Simulation summary

COOH adsorbed on Rh(111) precovered with 1.3 (Cp) per nm², 1.57 nm² cell
functional: rev-vdW-DF2
remark: this method missed its lab check on clean surfaces; the clean surface's cell may differ in width
adsorption energy relative to that on the clean surface (positive = destabilized): -0.07 eV

H adatom on Mo(110) at an initial EtCp coverage of 2.3 nm⁻², 1.75 nm² cell
functional: RPBE//rev-vdW-DF2
remark: the same calculation in rev-vdW-DF2 missed its lab check on clean surfaces; the clean surface's cell may differ in width
adsorption energy relative to that on the clean surface (positive = destabilized): 0.19 eV

N2O adsorbed on O-precovered Ru(0001) with 9.8 O atoms per nm², 1.02 nm² cell
functional: RPBE//rev-vdW-DF2
remark: the same calculation in rev-vdW-DF2 missed its lab check on clean surfaces; an adsorbed state may be short-lived
adsorption energy relative to that on the clean surface (positive = destabilized): 0.13 eV